Calculated properties

Compound, Space group, Functional, Result
AlNiRuMn, "F-43m, no. 216", r²SCAN, single-crystal elastic constant C12 141.7 GPa; single-crystal elastic constant C44 132.2 GPa; maximum local spin moment 3.485 Bohr magnetons; VRH Poisson's ratio 0.268; longitudinal wave velocity of the polycrystalline aggregate 6.454 km s⁻¹; polycrystalline transverse sound velocity 3.631 km s⁻¹
NiPt2Zn, P4/mmm, GGA-PBEsol, single-crystal elastic constant C12 191.1 GPa; single-crystal elastic constant C13 191.2 GPa; single-crystal elastic constant C33 252.8 GPa; single-crystal elastic constant C44 104.6 GPa; maximum local spin moment 0.237 Bohr magnetons; VRH Poisson's ratio 0.343
CrHf2N, "R-3m, no. 166", GGA-PBEsol, single-crystal elastic constant C12 94.23 GPa; single-crystal elastic constant C13 76.33 GPa; single-crystal elastic constant C33 284.9 GPa; single-crystal elastic constant C44 57.58 GPa; maximum local spin moment 1.459 Bohr magnetons; VRH Poisson's ratio 0.283
inverse Heusler CoFe2Ge, -, BEEF-vdW, single-crystal elastic constant C12 158.5 GPa; single-crystal elastic constant C44 123.4 GPa; maximum local spin moment 2.674 Bohr magnetons; VRH Poisson's ratio 0.315; longitudinal wave velocity of the polycrystalline aggregate 5.798 km s⁻¹; polycrystalline transverse sound velocity 3.016 km s⁻¹